CsCoScSe₃ (Cmcm, orthorhombic) was studied in r2SCAN+rVV10, where its hole mass (along c) equals 0.40 m_e and its hole mass (along a) equals 0.76 m_e. Within r²SCAN, Ti₂Mo₂Rh (I4/mmm, tetragonal) is found to have a volume of 15.3 Å³/atom. Within r2SCAN shifted to the HSE06 gap, NaLi₄Cl₅ (C2/m, monoclinic) is found to have a refractive index at long wavelengths of 1.68, an electronic permittivity of 2.82, a refractive index at 589 nm of 1.70, a birefringence at long wavelengths of 0.001, a birefringence at 589 nm of 0.001 and a Abbe number of 51. FePt6Ag (P4/mmm) was studied in r²SCAN, where its net moment equals 0.61 μB/atom.